First-principles data

[RPBE on rescaled r²SCAN geometries] Rh (space group Fm-3m), Mn_Rh-O_i pair, separated by 3.18 Å, 2 host atoms adjacent to both, 4 Rh around O, 108-site supercell (remark: not checked against measurements): Eb (positive if bound) = -0.005 eV
[RPBE on rescaled r²SCAN geometries] Cu (space group Fm-3m), Co_Cu–Mn_Cu defect pair, 108-atom host supercell (remark: the same calculation in r2SCAN missed its lab check on indium's pairs in Cu and Ag): binding energy Eb in the most energetically favorable arrangement identified (positive values indicate attraction) = 0.152 eV
[RPBE on r²SCAN+rVV10 geometries] one Re atom on free-standing monolayer 1H-WSe2 with O in place of one Se of the upper face (remark: the same calculation in r2SCAN+rVV10 missed its lab check; a lower state that displaces an atom of the sheet isn't counted): binding energy at the most stable site, relative to the free atom (positive = bound) = 1.73 eV, energy relative to an adatom on the pristine sheet at its deepest site = -1.66 eV
[PBEsol on rescaled r²SCAN geometries] Ni1 Si1 (space group Pnma), pair of substitutional Al on the Si site and off-centre substitutional N on the Ni site, MnP-type structure, 96-site supercell, pair separation 4.05 Å, ideal site separation 3.48 Å, 1 shared host neighbour(s), N coordinated by 3 Si and 1 Ni (remark: not checked against measurements; may include binding to the vacancy beside N; the interaction reaches far, so further shells and periodic images may matter): Eb (positive if bound) = 0.087 eV
[r2SCAN meta-GGA] Mo (space group Im-3m), interstitial boron paired with off-centre substitutional fluorine on the molybdenum site, 108-atom host supercell (remark: not checked against measurements; may include binding to the vacancy beside F; the interaction reaches far, so further shells and periodic images may matter): binding energy Eb in the most energetically favorable arrangement identified (positive values indicate attraction) = 1.971 eV
[r2SCAN meta-GGA] Ru (space group P63/mmc), Ti_Ru-O_i pair, 96-site supercell, pair distance 1.83 Å, no shared host neighbors, O coordinated to 3 Ru (remark: not checked against measurements): Eb (positive if bound) = 1.051 eV
[r2SCAN meta-GGA] Co (space group Fm-3m), interstitial-interstitial C–O complex, 108-atom host supercell (remark: not checked against measurements; r2SCAN overstates cobalt's moment): binding energy Eb in the most energetically favorable arrangement identified (positive values indicate attraction) = 0.034 eV
[PBEsol on rescaled r²SCAN geometries] Al (space group Fm-3m), interstitial-interstitial H–N complex, 108-atom host supercell (remark: not checked against measurements): binding energy Eb in the most energetically favorable arrangement identified (positive values indicate attraction) = 0.131 eV
[RPBE on rescaled r²SCAN geometries] Al1 Ni1 (space group Pm-3m), off-center F_Ni paired with off-center O_Ni, CsCl prototype, supercell of 108 sites, d = 2.35 Å, d_site = 2.86 Å, no host neighbours in common, F next to 2 Al, O next to 4 Al and 1 Ni (remark: not checked against measurements; may include binding to the vacancies beside the guests; the interaction reaches far, so further shells and periodic images may matter): Eb (positive if bound) = 0.835 eV
[rev-vdW-DF2 on r²SCAN+rVV10 geometries] single In adatom on freestanding 1H-MoS2 monolayer with a vertical O_S + O_S substitutional pair (remark: the same calculation in r2SCAN+rVV10 missed its lab check): binding energy at the most stable site, relative to the free atom (positive = bound) = 1.67 eV, saddle-point energy for passing through, measured from the free-atom limit = 5.09 eV, energy relative to an adatom on the pristine sheet at its deepest site = -0.40 eV, energy relative to an adatom on the pristine sheet at the transition state for passing through = 6.36 eV